[r2SCAN+rVV10] Mo cluster of 4 atoms on β-Si₃N₄(101̄0) carrying 4.5 NH₂/nm² and 4.5 NH/nm², most stable configuration found, no reaction with the surface (remark: this method missed its lab check; may include a change of the surface itself; rests on an intact structure that is metastable against reacting with the surface): cluster binding energy per atom vs. separated adatoms on the surface (positive = bound) = 2.10 eV, dissociation energy for loss of one atom as an isolated adatom = 3.39 eV, E/atom above the bulk metal = 3.15 eV, binding energy per atom relative to free atoms (positive = bound) = 2.84 eV, fragmentation energy, N → 2 + 2 atoms, both fragments adsorbed = 2.71 eV
[r2SCAN+rVV10] 3-atom rhodium cluster on oxygen-covered Ru(0001) (1/4 monolayer, hcp hollows, 2×2), most stable configuration found, no reaction with the surface (remark: this method missed its lab check; rests on an intact structure that is metastable against reacting with the surface; the program warned about an electronic state; the slab's magnetism may be an artefact): cluster binding energy per atom vs. separated adatoms on the surface (positive = bound) = 0.54 eV, dissociation energy for loss of one atom as an isolated adatom = 1.02 eV
[r2SCAN+rVV10] supported Sb_5 cluster on bare β-phase Mo₂N(001), most stable configuration found, no reaction with the surface (remark: this method missed its lab check; a much lower form may have been missed; the slab's magnetism may be an artefact; a cluster fell apart in this method): cluster binding energy per atom vs. separated adatoms on the surface (positive = bound) = -0.80 eV, binding energy per atom relative to free atoms (positive = bound) = 3.92 eV, fragmentation energy, N → 3 + 2 atoms, both fragments adsorbed = -0.27 eV
[r2SCAN+rVV10] cluster of 4 copper atoms on a (0001)-oriented 4H-SiC substrate passivated with one H per uppermost Si atom, most stable configuration found, no reaction with the surface (remark: this method missed its lab check; rests on an intact structure that is metastable against reacting with the surface): cluster binding energy per atom vs. separated adatoms on the surface (positive = bound) = 1.33 eV, dissociation energy for loss of one atom as an isolated adatom = 1.86 eV, E/atom above the bulk metal = 2.06 eV, binding energy per atom relative to free atoms (positive = bound) = 2.07 eV, fragmentation energy, N → 2 + 2 atoms, both fragments adsorbed = 1.70 eV
[rev-vdW-DF2] Au_4/Gr, most stable configuration found, no reaction with the surface (remark: the same calculation in r2SCAN+rVV10 missed its lab check): cluster binding energy per atom vs. separated adatoms on the surface (positive = bound) = 1.47 eV, dissociation energy for loss of one atom as an isolated adatom = 2.38 eV, E/atom above the bulk metal = 1.52 eV, binding energy per atom relative to free atoms (positive = bound) = 1.85 eV, fragmentation energy, N → 2 + 2 atoms, both fragments adsorbed = 1.07 eV
[RPBE] 2-atom tantalum nucleus on the clean TiN(100) surface, most stable configuration found, no reaction with the surface (remark: the same calculation in r2SCAN+rVV10 missed its lab check): cluster binding energy per atom vs. separated adatoms on the surface (positive = bound) = 1.27 eV, dissociation energy for loss of one atom as an isolated adatom = 2.53 eV, E/atom above the bulk metal = 2.78 eV, binding energy per atom relative to free atoms (positive = bound) = 4.69 eV
[r2SCAN+rVV10] a 6-atom Fe cluster on monolayer MoS2, lowest form found, unreacted with the surface (remark: this method missed its lab check): cluster binding energy per atom vs. separated adatoms on the surface (positive = bound) = 0.90 eV, E/atom above the bulk metal = 1.92 eV, binding energy per atom relative to free atoms (positive = bound) = 2.97 eV
[rev-vdW-DF2] 5-atom silver nucleus on the clean GaN(101̄0) surface, most stable configuration found, no reaction with the surface (remark: the same calculation in r2SCAN+rVV10 missed its lab check): cluster binding energy per atom vs. separated adatoms on the surface (positive = bound) = 0.67 eV, dissociation energy for loss of one atom as an isolated adatom = 0.89 eV, E/atom above the bulk metal = 0.64 eV, binding energy per atom relative to free atoms (positive = bound) = 2.13 eV, fragmentation energy, N → 3 + 2 atoms, both fragments adsorbed = 0.72 eV
[rev-vdW-DF2] a 6-atom Cu cluster on fluorinated α-Al2O3(0001), with 15.3 bridging F per nm², lowest form found, unreacted with the surface (remark: the same calculation in r2SCAN+rVV10 missed its lab check): cluster binding energy per atom vs. separated adatoms on the surface (positive = bound) = 1.84 eV, dissociation energy for loss of one atom as an isolated adatom = 2.81 eV, E/atom above the bulk metal = 1.65 eV, binding energy per atom relative to free atoms (positive = bound) = 1.95 eV, fragmentation energy, N → 4 + 2 atoms, both fragments adsorbed = 2.69 eV, fragmentation energy, N → 3 + 3 atoms, both fragments adsorbed = 3.86 eV
[HSE06+D3(BJ)//r2SCAN+rVV10] adsorbed iron cluster of 4 atoms on single-layer WSe₂, most stable configuration found, no reaction with the surface (remark: the same calculation in r2SCAN+rVV10 missed its lab check): cluster binding energy per atom vs. separated adatoms on the surface (positive = bound) = 1.06 eV, binding energy per atom relative to free atoms (positive = bound) = 1.55 eV
[rev-vdW-DF2] a 5-atom Al cluster on bare Si(100), with buckled dimers (p(2×2)), lowest form found, unreacted with the surface (remark: the same calculation in r2SCAN+rVV10 missed its lab check; the flat form isn't level): cluster binding energy per atom vs. separated adatoms on the surface (positive = bound) = 0.57 eV, dissociation energy for loss of one atom as an isolated adatom = 1.27 eV, E/atom above the bulk metal = -0.17 eV, binding energy per atom relative to free atoms (positive = bound) = 3.51 eV, fragmentation energy, N → 3 + 2 atoms, both fragments adsorbed = 0.23 eV
[PBEsol] Ag_3/1T-HfS₂ (monolayer), most stable configuration found, no reaction with the surface (remark: the same calculation in r2SCAN+rVV10 missed its lab check): cluster binding energy per atom vs. separated adatoms on the surface (positive = bound) = 0.25 eV, dissociation energy for loss of one atom as an isolated adatom = 1.01 eV, E/atom above the bulk metal = 1.14 eV, binding energy per atom relative to free atoms (positive = bound) = 1.94 eV